Calculated properties

According to ωB97M-V//r²SCAN+rVV10, the reaction Ti* + 4 F* + 2 SiCl4(g) → Ti vacancy + TiF2Cl2(g) + 2 SiFCl3(g) at a top Ti atom (originally bonded to 4 O and 2 F) on fluorinated anatase TiO2(101) (10.3 F nm⁻²) (1.16 nm² surface cell) (remark: r2SCAN+rVV10 missed its lab check on which materials etch) has an overall reaction energy per atom removed of 3.04 eV.
According to HSE06 (relaxed in HSE06), an O vacancy in amorphous In-Ga-Zn oxide (In:Ga:Zn = 2:3:1) (174-atom sample no. 6) (remark: a learned potential made the glass; not checked against measurements; a lower path may be missing) has a long-range migration barrier from the deepest site (charge +2) of 1.74 eV.
According to r²SCAN+rVV10, the reaction MoO2Cl2 → MoO2Cl* + Cl* at a full inhibitor layer of acetylacetone (enol) (bound by Hacac → C5H7O2* + ½ H2; 2.5 per nm²) on clean Ru(0001) (1.57 nm² supercell) (remark: not checked against measurements; the top may be a constrained point on the way into the layer) has a transition-state energy (relative to the separated reactants) of -0.55 eV.
At the scalar-relativistic ωB97M-V level, the isolated neutral Li–Au diatomic system (collision: head-on, energy: CM frame, electronic state: lowest found) (remark: not checked against measurements) shows a distance of closest approach (at 1000 eV) of 0.3583 Å and a distance of closest approach (at 3000 eV) of 0.224 Å.
At the optB86b-vdW level, a 5-layer stack of BN in Ab Bc Ab Ca Ab stacking (stacking written from the bottom layer up, anion sites capitalized) (remark: not checked against measurements) shows a valence band maximum relative to the vacuum above of -5.916 eV and a conduction band minimum relative to the vacuum above of -1.723 eV.
According to LAK on r²SCAN geometries, β-Ga2O3 (C2/m) with Hf on 4.17% of the Ga sites (1.6×10²¹ cm⁻³) (periodic array of neutral dopants, site beside 6 O, at the undoped r2SCAN lattice, site symmetry m, no spin-orbit coupling) (remark: not checked against measurements) has a shift of the valence band edge on doping (aligned at the host's cores) of -0.067 eV, a spectral weight kept by the valence band edge of 94 %, a share of the valence band edge on Hf of 0.0 %, a shift of the conduction band edge on doping (aligned at the host's cores) of 0.051 eV, a spectral weight kept by the conduction band edge of 98 % and a share of the conduction band edge on Hf of 1.1 %.
At the HSE06 on r²SCAN geometries level, an O atom (bonded to 2 In and 1 Ga at 1.94 to 2.20 Å) in In-Ga-Zn oxide (amorphous, 2:2:1 metal atomic ratio) (non-defective cell, melt-quench realization 8) (remark: such values missed their lab check; a learned potential made the glass) shows a quadrupole coupling C_Q of ¹⁷O of 4.67 MHz.
At the PBEsol ΔSCF on r²SCAN+rVV10 geometries level, an F atom (bonded to Si of the surface; one of 2 alike) of reacted XeF2 (split into Xe (with no bond to the surface) and 2 × F (on Si)) on H/Si(100)-(2×1) (1 ML, one H per dimer atom) (coverage = 0.85/nm2) (remark: not checked against measurements; other products may be lower) shows a core-level F 1s binding-energy shift (relative to F bonded to Xe in gaseous XeF2) of -1.26 eV.